Calculated properties

Formula; Space group; System; Method; Result
β-MgPd3; Pm-3m, No. 221; Mg-site Ce (Ce_{Mg}), 11.1% Ce-doped; DFT (r2SCAN); "lattice parameter a 3.955 Å; average bond length at the dopant site (12 nearest neighbors) 2.844 Å; change in cell volume per atom 1.795 %"
monoclinic In1 Na5 S2 Se2; P21, No. 4; -; vdW-DF-cx; "orientationally averaged effective hole mass (harmonic average) 0.605 mₑ; mixing enthalpy with respect to P21/m Na5InS4 and P21/m Na5InSe4 1.859 meV/atom"